Q: What does r2SCAN+rVV10 give for a 5-atom Zn cluster on Ru(0001), with a full layer of H in fcc hollows (lowest flat-lying form)?
A: The min. d(Zn–Zn), intracluster is 2.54 Å, the distance to the nearest surface H atom is 2.02 Å, the cluster net charge from Bader analysis is 1.48 e, the cluster net spin magnetic moment from Hirshfeld analysis is 0.0 Bohr magnetons and the binding energy of the cluster to the surface, relative to the free cluster in the same frozen geometry (positive if bound) is 5.41 eV.

Task: estimate the PBEsol result for 4-atom Zn nucleus on a Rh(111) substrate (lowest flat-lying form).
Answer: min. d(Zn–Zn), intracluster 2.65 Å, distance to the nearest surface Rh atom 2.48 Å, cluster net charge from Bader analysis 0.98 e, cluster net spin magnetic moment from Hirshfeld analysis 0.0 Bohr magnetons and binding energy of the cluster to the surface, relative to the free cluster in the same frozen geometry (positive if bound) 7.64 eV

Task: estimate the r2SCAN+rVV10 result for Zn_6 on clean ZrN(100) (lowest heaped or upright form) (remark: the program warned about an electronic state).
Answer: min. d(Zn–Zn), intracluster 2.42 Å, distance to the nearest surface N atom 2.19 Å, cluster net charge from Bader analysis -1.28 e, cluster net spin magnetic moment from Hirshfeld analysis 0.0 Bohr magnetons and binding energy of the cluster to the surface, relative to the free cluster in the same frozen geometry (positive if bound) 5.73 eV

Task: estimate the r2SCAN+rVV10 result for a 2-atom Zn cluster on α-cristobalite SiO2(101) with 2.4 OSiMe3 and 2.4 OH per nm² (lowest flat-lying form) (remark: may include a change of the surface itself; an atom lies within the surface; the flat form isn't level).
Answer: min. d(Zn–Zn), intracluster 2.74 Å, distance to the nearest surface H atom 2.47 Å, cluster net charge from Bader analysis 0.13 e, cluster net spin magnetic moment from Hirshfeld analysis 0.0 Bohr magnetons and binding energy of the cluster to the surface, relative to the free cluster in the same frozen geometry (positive if bound) 0.42 eV